Calculated properties

1. gallium zinc oxide (amorphous, 1 Ga per 2 Zn), Zn atom (neighbours O at 1.94, 1.97, 1.99 and 2.02 Å; nearest metal Zn at 2.72 Å; 4.17 Å from the defect) at an O vacancy with one H 2.1 Å away (charge 0; as H on metal; the missing O was bonded to 1 Ga and 3 Zn; the metals nearest to the vacant site are Ga at 1.7 Å, Zn at 2.1 Å, Zn at 2.4 Å, Zn at 2.4 Å and Zn at 3.3 Å): HSE06 on r2SCAN geometries (remark: a learned potential made the glass; it may ionize in a larger cell; this form is never the stable one in HSE06) net s spin on the atom (in its PAW sphere) 0.006 electrons, net p spin on the atom (in its PAW sphere) 0.004 electrons, net d spin on the atom (in its PAW sphere) 0.001 electrons
2. amorphous In-Ga-Zn-O (In:Ga:Zn = 1:4:1), H atom (neighbours Ga at 1.54 Å (which has 3 O); nearest O at 2.52 and 2.63 Å) at an O vacancy with one H 4.3 Å away (charge 0; as H on metal; the missing O was bonded to 3 Ga; the metals nearest to the vacant site are Ga at 1.7 Å, Zn at 2.0 Å, In at 2.1 Å, Ga at 3.1 Å and Zn at 3.4 Å): LAK on r2SCAN geometries (remark: a learned potential made the glass; this form is never the stable one in HSE06) net s spin on the atom (in its PAW sphere) 0.001 electrons